Fe4HfSi3 (space group P4/mmm) | HSE06 | volume per atom: 11.2 A^3/atom